Calculated properties

Formula & Symmetry & Case & Method & Remark & Result \\
\hline
mercury beryllium sulfide (HgBeS$_{2}$) & I$\bar{4}$2d & S-on-Hg antisite & DD-RSH-CAM & - & (1−/2−) level relative to the valence band maximum 2.27 eV; (1−/2−) level's depth below the conduction band minimum 0.58 eV \\
PrErH$_{2}$Cl$_{4}$ & P$\bar{6}$m2 & H self-interstitial, assuming phase equilibrium with the bulk decomposition products & r2SCAN+rVV10 with HSE06 band edges & - & defect formation energy at the valence band maximum (q = +1) -0.88 eV; defect formation energy at the valence band maximum (q = 0) 3.01 eV; defect formation energy at the valence band maximum (q = -1) 6.09 eV \\
rutile TiO$_{2}$ & - & P interstitial migration, 5+ charge state & DFT-HSE06 & In r2SCAN a form with the displaced host atom further from the guest, or the host further rearranged, lies up to 0.5 eV below the lowest compact form; this method missed its lab check & migration energy along the [0 0 1] direction 0.68 eV \\
LiNb3O8 & Cmcm & W on Nb's site, site 8f at 0 0.13 0.56 & r2SCAN with HSE06 band edges & further charges may be stable; Its formation energy is below zero at every Fermi level, so either the crystal takes up this defect in bulk, or a competing phase that would limit it isn't listed & full width at half maximum of the emission band at 300 K for hole capture at charge 0 0.59 eV \\